Simulation summary

According to r2SCAN+rVV10, C6H6BrN5 in P2_1, monoclinic has an energy spacing of the two uppermost valence bands of 0.00 eV. At the r2SCAN+U level, BaIn2TiF8 in P2/m, monoclinic shows an energy spacing of the two uppermost valence bands of 0.99 eV. At the r2SCAN+rVV10 level, Rb2VS3 in C2/m, monoclinic shows an energy spacing of the two uppermost valence bands of 1.27 eV. At the r2SCAN+rVV10 level, CuZn2GaTe4 in I-42m, tetragonal shows an energy spacing of the two uppermost valence bands of 0.00 eV. According to r2SCAN meta-GGA, Ba(OH)F in Pmn2_1, orthorhombic has an energy spacing of the two uppermost valence bands of 0.00 eV. According to r2SCAN+rVV10, Tl2Ca3F8 in C2/m has an energy spacing of the two uppermost valence bands of 0.17 eV. At the r2SCAN+rVV10 level, Cs2Cu2ZrSe4 in C222 shows an energy spacing of the two uppermost valence bands of 0.01 eV. At the r2SCAN meta-GGA level, PtGeSe in P2_13, cubic shows an energy spacing of the two uppermost valence bands of 0.30 eV. According to r2SCAN meta-GGA, Sm3CuSiS7 in P63 has an energy spacing of the two uppermost valence bands of 0.00 eV. At the r2SCAN meta-GGA level, CsNa2VO4 in I-42m shows an energy spacing of the two uppermost valence bands of 0.00 eV. At the r2SCAN meta-GGA level, inverse spinel magnesium gallate in P4_122, tetragonal shows an energy spacing of the two uppermost valence bands of 0.00 eV. At the r2SCAN+rVV10 level, Cs2PoBr2Cl4 in I4/mmm, tetragonal shows an energy spacing of the two uppermost valence bands of 0.60 eV.